Calculated properties

formula & symmetry & system & functional & remark & computed energy gap [eV] \\
\hline
Sc4Ru2PdGa & R-3m & - & HSEsol & - & 0.00 \\
MgFe2 & P6_3/mmc & (10-10) slab, thickness t = 12.4 Å & HSE12 & - & 0.00 \\
Bi2AsS & R-3m & (11-20) slab, thickness t = 8.0 Å & DFT-HSE06 & - & 0.00 \\
InAl3P2As2 & Cm & - & DFT (LDA) & - & 1.35 \\
GeO & Pmn21 & - & DFT-HSE06 & - & 1.62 \\
CoPt4Cu3 & P1 & - & DFT-r2SCAN & - & 0.00 \\
Hf5MoN6 & P-62m & (10-10) slab, thickness t = 13.8 Å & DFT-HSE06 & - & 0.00 \\
GaAl2N2P & P3m1 & (11-20) slab, thickness t = 10.0 Å & DFT-HSE06 & - & 1.10 \\
Rh2Pt3 & I4/mmm & (1 0 1) slab, thickness t = 8.1 Å & DFT-HSE06 & - & 0.00 \\
In2TiF6 & C2/m & (0 1 0) slab, thickness t = 11.3 Å & DFT-r2SCAN & - & 1.60 \\
ScAu5 & - & (010) film, around 8 Å in thickness & DFT-HSE06 & - & 0.00 \\
Ca3Ag2F8 & P2/m & (100) surface, 20.0 Å film & DFT-HSE06 & doubtful: the cell may not be fully relaxed & 3.75 \\